First-principles data

We ran DFT-r2SCAN on a Cu substitutional on Au (Cu_Au) in Ba2AuZn3 (space group Fmmm) (1 in 4) and found that its a is 9.156 Å, its lattice constant b is 9.282 Å, its unit cell dimension c is 15.78 Å, its mean distance between the dopant and its 3 nearest neighbours is 2.577 Å and its volumetric strain based on volume per atom is -0.559 %.

We ran DFT-r2SCAN on a Fe substitutional on Sn (Fe_Sn) in fluorite-type PtSn2 (space group Fm-3m) (1 in 16) and found that its a is 6.435 Å, its mean distance between the dopant and its 4 nearest neighbours is 2.740 Å and its volumetric strain based on volume per atom is -2.242 %.